Computed values

## orthorhombic In2MgSr8(010) surface in Immm, 9.6 Å film
r2SCAN+D3(BJ) results
surface energy: 0.54 J/m²